Computed values

When CuNa₂LiTe₂ (space group P6̄m2) (on the lattice of LiNa2CuSe2) is calculated with HSEsol, the calculated energy gap is 2.05 eV.